Calculations on CaMg4Sc in F-43m with MACE-MPA-0 (machine-learned potential) yield a lowest optical phonon at the zone centre (negative if imaginary) of 92.92 cm⁻¹. Calculations on half-Heusler NiFeSb with PET-OMat-S (machine-learned potential) (remark: not the ground state) yield a longitudinal speed of sound in a polycrystal of 4.394 km/s, a transverse speed of sound in a polycrystal of 1.887 km/s and an elastic Debye temperature of 247.7 K. With GLLB-SC, we obtain for CaCdZnS3 in P3m1 a calculated smallest direct gap of 2.889 eV. Calculations on La2PtSiO6 in P4/mmm with SevenNet-0 (machine-learned potential) yield a volume of 12.6 Å³ per atom.